Na6HCl3 (P4mm) by r2SCAN, for the best-conducting or the mean polarisation → Epl of the lowest plasmon mode (best-conducting or average polarization) 1.37 eV